Simulation summary

compound, system, method, remark, initial-state O 1s core-level binding energy shift relative to the O average in the defect-free film [eV], "O 1s binding energy shift in the initial-state approximation, relative to the same atom without the defect [eV]"
amorphous InGaZnO4 generated with a cooling rate of 3 K/ps, "O atom (bonded to 2 Ga and 2 Zn; 3.24 Å from the defect) at interstitial H (charge -1; as a hydroxyl; nearest metals Ga at 2.6 Å, Ga at 2.6 Å, Zn at 3.1 Å, Zn at 3.1 Å and Zn at 3.2 Å)", DFT-r2SCAN, "not checked against measurements; a learned potential made the glass; metals trap two of the electrons, and in HSE06 such forms are almost never as stable as charge +1; includes a lasting rearrangement of the glass; without the cell's charged background, about 0.2 eV higher per unit of positive charge; with the core hole its sign may differ", 0.59, -0.23